Calculated properties

compound & system & theory & remark & result \\
\hline
reaction H$_2$O$_2$ + Si(OSiH$_3$)$_3$(NHSiH$_3$) → SiH$_3$(NH$_2$) + Si(OOH)(OSiH$_3$)$_3$ in aqueous solution & un-ionized molecules at 1 M in pure water, without explicit solvation & ωB97M-V/SMD//B3LYP-D4 & checked against only a few measurements & reaction free energy at 25 °C -9.7 kJ mol⁻¹; Δ$_r$E (electronic) -5.5 kJ mol⁻¹ \\
reaction HOCl + GeH$_2$(OH)(SiH$_3$) → HCl + GeH$_2$(OH)(OSiH$_3$) in aqueous solution & un-ionized molecules at 1 M in pure water, without explicit solvation & LC-ωPBE-D3(BJ)/SMD//B3LYP-D4 & checked against only a few measurements & reaction free energy at 25 °C -363.7 kJ mol⁻¹ \\